Computed values

When Cs$_2$GeCS [P$\bar{6}$m2, No. 187] is calculated with GGA-PBEsol, the heat of formation is 0.32 eV atom⁻¹. We ran GGA-PBE on TaWCN [Pmm2, No. 25] and found that its heat of formation is -0.64 eV atom⁻¹. We ran GGA-PBE on ordered Ba$_{0.75}$Sr$_{0.25}$ZrO$_3$ [Pm, No. 6] and found that its heat of formation is -3.29 eV atom⁻¹. We ran PBE+D3 on ordered Al$_{0.125}$In$_{0.125}$Ga$_{0.75}$As [Pm, No. 6] (remark: doubtful: it includes the strain energy of another functional's geometry) and found that its heat of formation is -0.35 eV atom⁻¹. We ran optB86b-vdW on LiZnPTe4 [I-4] (remark: doubtful: it includes the strain energy of another functional's geometry) and found that its heat of formation is -0.19 eV atom⁻¹. When rock-salt LaTe [Fm$\bar{3}$m, No. 225] is calculated with GGA-PBEsol, the heat of formation is -1.60 eV atom⁻¹. Measurements on LaTe (Fm-3m) find a formation enthalpy of -279.2 kJ/mol, or -1.447 eV/atom (298 K, Knudsen effusion mass spectrometry). When TiSiC$_2$ [P6$_3$mc, No. 186] is calculated with MACE-MPA-0 (machine-learned potential), the heat of formation is -0.12 eV atom⁻¹. When Ba$_2$N [R$\bar{3}$m, No. 166] is calculated with PET-OMat-S (machine-learned potential), the heat of formation is -0.44 eV atom⁻¹.